{"formula": "baddeleyite-type HfO2", "case": "lead atom occupying a hafnium lattice site, charge -1, spin 1/2, about C1 symmetry, nucleus: O with 3 Hf at 2.12 to 2.19 Å and 1 Pb at 2.30 Å, 2.3 Å from the atom with the most spin", "xc": "r2SCAN on HSE06 geometries", "remark": "this charge is never the stable one", "quadrupole coupling eQVzz/h of ¹⁷O [MHz]": -1.00, "net spin on the atom (in its Voronoi cell) [electrons]": 0.107}